{"formula": "(100) tetragonal In4CuAg surface", "sg": "I422", "case": "6.8 Å film", "xc": "GGA-PBEsol", "average nearest-neighbour interatomic distance [Å]": 2.720, "slab thickness d between the centres of the outermost atoms [Å]": 5.490, "minimum distance between any two atoms [Å]": 2.692}
{"formula": "GeSSe", "case": "freestanding sheet", "xc": "RPBE+D3", "remark": "doubtful", "IP [eV]": 5.60}
{"formula": "BiSbTe3", "case": "neutral Bi antisite on the Te site (next to 3 Bi and 3 Sb) in a sheet, 20-atom cell, from the pure elements", "xc": "SCAN", "remark": "doubtful: it includes the strain energy of another functional's geometry", "E_form [eV]": 1.25}
{"formula": "triclinic InAl3P2O10", "sg": "P1", "xc": "r²SCAN", "ρ [g/cc]": 4.224, "average nearest-neighbour interatomic distance [Å]": 1.667, "a-axis length [Å]": 4.819, "unit-cell parameter b [Å]": 6.100, "unit-cell parameter c [Å]": 6.402, "average distance from In to its 5 nearest neighbors [Å]": 2.486}